Calculated properties

binary-encounter-Bethe (BEB) theory on Hartree-Fock orbitals with an ωB97M-V threshold gives gaseous RuF2Cl2 (name: dichlorodifluororuthenium) (remark: not checked against measurements; Hartree-Fock's electronic state may differ from DFT's; a ground state's spin is unsure) a peak total electron-impact ionization cross section of 11.2 Å² and an electron energy at the peak of the ionization cross section of 92 eV.
binary-encounter-Bethe (BEB) theory on Hartree-Fock orbitals with an ωB97M-V threshold predicts that gaseous GeMeBr (name: bromo(methyl)germanium) (remark: not checked against measurements) has a peak total electron-impact ionization cross section of 10.8 Å² and an electron energy at the peak of the ionization cross section of 60 eV.
binary-encounter-Bethe (BEB) theory on Hartree-Fock orbitals with an ωB97M-V threshold gives gaseous Hf(NH2)(NMe2)2 (name: amidobis(dimethylamido)hafnium) (remark: not checked against measurements; Hartree-Fock's electronic state may differ from DFT's) a peak total electron-impact ionization cross section of 23.1 Å² and an electron energy at the peak of the ionization cross section of 73 eV.
binary-encounter-Bethe (BEB) theory on Hartree-Fock orbitals with an ωB97M-V threshold gives gaseous PEt2 (name: diethylphosphorus) (remark: not checked against measurements) a peak total electron-impact ionization cross section of 14.9 Å² and an electron energy at the peak of the ionization cross section of 69 eV.
binary-encounter-Bethe (BEB) theory on Hartree-Fock orbitals with an ωB97M-V threshold predicts that gaseous Ru(OAc)3 (name: tris(acetato)ruthenium) (remark: not checked against measurements; its ionization threshold is unsure; Hartree-Fock's electronic state may differ from DFT's) has a peak total electron-impact ionization cross section of 24.5 Å² and an electron energy at the peak of the ionization cross section of 92 eV.
binary-encounter-Bethe (BEB) theory on Hartree-Fock orbitals with an ωB97M-V threshold gives gaseous MoCl(NMe2) (name: chloro(dimethylamido)molybdenum) (remark: not checked against measurements; Hartree-Fock's electronic state may differ from DFT's) a peak total electron-impact ionization cross section of 15.8 Å² and an electron energy at the peak of the ionization cross section of 73 eV.
binary-encounter-Bethe (BEB) theory on Hartree-Fock orbitals with an ωB97M-V threshold predicts that gaseous FeI2(CO)4 (name: tetracarbonyldiiodoiron) (remark: not checked against measurements; Hartree-Fock's electronic state may differ from DFT's) has a peak total electron-impact ionization cross section of 22.3 Å² and an electron energy at the peak of the ionization cross section of 74 eV.
binary-encounter-Bethe (BEB) theory on Hartree-Fock orbitals with an ωB97M-V threshold gives gaseous In(EtCp)Me (name: (ethylcyclopentadienyl)(methyl)indium) (remark: not checked against measurements) a peak total electron-impact ionization cross section of 23.7 Å² and an electron energy at the peak of the ionization cross section of 72 eV.